Computed values

r2SCAN predicts that the [1-10](221) symmetric tilt grain boundary in C11b-type WSi2 (remark: not checked against measurements) has a grain boundary energy of 1.884 J/m² and an excess volume per area of 0.21 Å.
r2SCAN gives fcc Cu [111]-tilt asymmetric GB (-9 16 -7)/(-1 1 0) (25.9°) (remark: not checked against measurements) a grain boundary energy of 0.98 J/m².
PBEsol gives the asymmetric 21.8° grain boundary (1 -5 3)/(1 -17 5) (Σ21) in bcc Mo (remark: not checked against measurements) a grain boundary energy of 2.07 J/m².
r2SCAN predicts that the Σ77 (645)[11-2] symmetric tilt grain boundary in CsCl-type IrAl (remark: not checked against measurements) has a grain boundary energy of 1.72 J/m² and an excess volume per area of 0.47 Å.
HSE06 predicts that the Σ25 (710)[001] symmetric tilt grain boundary in diamond-cubic Si (remark: not checked against measurements) has a grain boundary energy of 0.738 J/m².
PBEsol predicts that the (431) twin boundary in C11b MoSi2 (remark: not checked against measurements) has a grain boundary energy of 1.573 J/m².
r2SCAN predicts that the asymmetric 44.4° grain boundary (1 -11 5)/(-1 -1 1) (Σ21) in fcc Al (remark: not checked against measurements; sensitive to the k-points) has a grain boundary energy of 0.66 J/m².
RPBE gives [1-210]-tilt (30-32) symmetric grain boundary in hexagonal close-packed ruthenium (remark: the same calculation in r2SCAN missed its lab check) a grain boundary energy of 1.530 J/m².
RPBE gives the asymmetric 35.4° grain boundary (1 -4 1)/(-11 -4 5) (Σ27) in fluorite AuAl2 (remark: not checked against measurements) a grain boundary energy of 0.86 J/m².
RPBE gives the Σ3 (22-1)/(001)[1-10] asymmetric tilt grain boundary in fluorite CoSi2 (remark: not checked against measurements; may include another fault beside the boundary; a lower structure may exist) a grain boundary energy of 0.751 J/m².
RPBE gives the 78° (5 1 3)/(-5 2 1) asymmetric grain boundary in MnP-type NiSi (remark: not checked against measurements) a grain boundary energy of 0.87 J/m².
RPBE gives the Σ43 (335)[1-10] symmetric tilt grain boundary in fluorite NiSi2 (remark: not checked against measurements) a grain boundary energy of 0.762 J/m².
RPBE gives [1-100]-tilt (22-41) symmetric grain boundary in hexagonal close-packed titanium (remark: the same calculation in r2SCAN missed its lab check; may depend on the cell's size) a grain boundary energy of 0.586 J/m².
PBEsol gives the (10-15) TB in WC (WC type) (remark: not checked against measurements; a lower structure may exist) a grain boundary energy of 3.440 J/m².
RPBE gives the Σ29 (730)[001] coincidence site lattice symmetric tilt boundary in fcc rhodium (remark: the same calculation in r2SCAN missed its lab check) a grain boundary energy of 1.462 J/m².
RPBE predicts that the Σ77 (645)[11-2] symmetric tilt grain boundary in CsCl-type RuAl (remark: not checked against measurements) has a grain boundary energy of 1.354 J/m².
PBEsol predicts that the Σ3 [1-10] asymmetric tilt grain boundary joining the (55-1) and (117) planes in rocksalt MgO (remark: not checked against measurements) has a grain boundary energy of 2.148 J/m².
RPBE predicts that the asymmetric 61.9° grain boundary (1 -5 5)/(-7 -1 1) (Σ17) in L12 Al3Sc (remark: not checked against measurements; may depend on the cell's size) has a grain boundary energy of 0.69 J/m².
PBEsol predicts that the Σ7 (321)[-111] symmetric tilt grain boundary in fcc Au (remark: the same calculation in r2SCAN missed its lab check) has a grain boundary energy of 0.482 J/m².
RPBE predicts that the asymmetric 52.2° grain boundary (3 -4 0)/(2 -11 10) (Σ75) in CsCl-type OsAl (remark: not checked against measurements) has a grain boundary energy of 1.42 J/m².
r2SCAN predicts that the Σ3 (33-2)/(-1 -1 14)[1-10] asymmetric tilt grain boundary in bcc W (remark: this method missed its lab check) has a grain boundary energy of 1.68 J/m² and an excess volume per area of 0.17 Å.
PBEsol predicts that the (77-1)/(-5-57) asymmetric tilt boundary with a Σ11 misorientation about [1-10] in face-centred cubic Ir (remark: the same calculation in r2SCAN missed its lab check) has a grain boundary energy of 1.646 J/m².
PBEsol predicts that the (023) twin interface in TiSi2 (C54 structure) (cell setting with a < b < c) (remark: not checked against measurements) has a grain boundary energy of 1.674 J/m².
PBEsol gives the Σ31 (651)[-111] symmetric tilt grain boundary in bcc Fe (remark: the same calculation in r2SCAN missed its lab check; may depend on the cell's size) a grain boundary energy of 1.625 J/m².
PBEsol predicts that the (312) twin boundary in rutile SnO2 (remark: not checked against measurements; a lower structure may exist; may depend on the cell's size) has a grain boundary energy of 1.769 J/m².
RPBE gives the Σ17 (410)[001] symmetric tilt grain boundary in bcc Nb (remark: the same calculation in r2SCAN missed its lab check; may depend on the cell's size) a grain boundary energy of 1.145 J/m².
RPBE gives the Σ19 (32-50)[0001] symmetric tilt grain boundary in hcp Hf (remark: the same calculation in r2SCAN missed its lab check; may depend on the cell's size) a grain boundary energy of 0.575 J/m².
RPBE gives the Σ17 (223)[1-10] symmetric tilt grain boundary in bcc Ta (remark: the same calculation in r2SCAN missed its lab check; may depend on the cell's size) a grain boundary energy of 1.103 J/m².
HSE06 predicts that the (112) twin grain boundary of β-Ga2O3 (remark: not checked against measurements) has a grain boundary energy of 1.337 J/m².
r2SCAN gives the asymmetric 43.2° grain boundary (5 -8 4)/(-10 -2 1) (Σ35) in L12 Ni3Si (remark: not checked against measurements; may depend on the cell's size) a grain boundary energy of 1.52 J/m².
RPBE gives the (33-62) twin boundary in WC-type MoP (remark: not checked against measurements) a grain boundary energy of 1.628 J/m².
PBEsol predicts that [1-210]-tilt (10-16) symmetric grain boundary in hexagonal close-packed osmium (remark: the same calculation in r2SCAN missed its lab check) has a grain boundary energy of 2.213 J/m².